Within ωB97M-V//r2SCAN+rVV10, the reaction Ru(dmbd)(CO)3 → Ru(dmbd)(CO)2* + CO (Ru(dmbd)(CO)3 = tricarbonyl(2,3-dimethylbutadiene)ruthenium) on amorphous HfO2 with 6.7 OH/nm² (1.19 nm² supercell) (remark: not checked against measurements; one patch of a glass that a learned potential made) is found to have a reaction energy (from the separated reactants to the separated products, with the surface annealed) of 0.00 eV.
Triethylaluminium adsorbed on a full inhibitor layer of butanethiol (bound by BuSH → C4H9S* + ½ H2; 5.7 per nm²), less one molecule per cell, on bare ruthenium(0001) (cell footprint 1.57 nm², gas pressure set to 10 Pa) was studied in transition-state theory on r2SCAN+rVV10 (remark: not checked against measurements; with estimated vibrations), where its log10 of the equilibrium fractional coverage by the intact molecule, ignoring reactions (250 °C) equals -8.8.
Within r2SCAN+rVV10, the reaction O-H* + RuO4 → O-RuO3(OH)* at a full inhibitor layer of (dimethylamino)dimethyl(octyl)silane (bound by SiMe2(nOct)(NMe2) + H* → SiC10H23* + C2H7N; 2.8 per nm²), less one molecule per cell, on amorphous SiO2 with 4.1 OH per nm² (1.45 nm² cell) (remark: not checked against measurements; an unconfirmed saddle; one patch of a glass that a learned potential made; the reference layer relaxed to a lower form; the slab has a lower form) is found to have a transition-state energy (relative to the separated reactants) of 0.78 eV, an activation barrier (from the adsorbed state) of 1.23 eV and a shift of the transition-state energy by the inhibitor (inhibited less uninhibited surface, each at its best site) of 0.14 eV.
Within transition-state theory on optB88-vdW//r2SCAN+rVV10, the reaction MoO2Cl2 → MoO2Cl* + Cl* at a full inhibitor layer of p-toluidine (bound by toluidine → C7H8N* + ½ H2; 5.6 per nm²) on bare TiN(100) (1.78 nm² cell, gas at 10 Pa) (remark: not checked against measurements; from a constrained structure, not a true saddle; the final products' energy is unknown; the inhibitors move aside, over an unknown barrier; with estimated vibrations) is found to have a log10 of the net rate per site in s⁻¹, ignoring competing reactions (250 °C) of -37.4, a log10 of the net rate per site in s⁻¹, ignoring competing reactions (400 °C) of -29.5 and a log10 of the net rate per site in s⁻¹, ignoring competing reactions (550 °C) of -24.5.
The reaction Hf(NMe2)4 → Hf(NMe2)3* + NMe2* (Hf(NMe2)4 = tetrakis(dimethylamido)hafnium) at a full inhibitor layer of isopropanol (bound by iPrOH → C3H7O* + ½ H2; 3.4 per nm²), less one molecule per cell, on bare copper(111) (1.48 nm² supercell) was studied in r2SCAN+rVV10 (remark: not checked against measurements; an unconfirmed saddle; the inhibitors move aside, over an unknown barrier), where its transition-state energy (relative to the separated reactants) equals 0.14 eV and its activation barrier (from the adsorbed state) equals 1.14 eV.
Within rev-vdW-DF2//r2SCAN+rVV10, the reaction Si(OH)(OtBu)3 → Si(OH)(OtBu)2* + OtBu* (Si(OH)(OtBu)3 = tris(tert-butoxy)(hydroxy)silane) at a full inhibitor layer of butanethiol (bound by BuSH → C4H9S* + ½ H2; 6.1 per nm²), less one molecule per cell, on bare tungsten(110) (1.48 nm² supercell) (remark: not checked against measurements; a surface atom is drawn up, over an unknown barrier; from a constrained structure, not a true saddle; the reference layer relaxed to a lower form) is found to have a transition-state energy (relative to the separated reactants) of 6.77 eV, an activation barrier (from the adsorbed state) of 7.42 eV and a shift of the transition-state energy by the inhibitor (inhibited less uninhibited surface, each at its best site) of 8.25 eV.